formula; space group; case; theory; average N–Al bond length over 3 bonds to the defect N [Å]
alpha-Al2O3; R-3c; N on O's site next to a vacancy of O, charge +1, C1 symmetry; HSE06 at r2SCAN's lattice; 1.857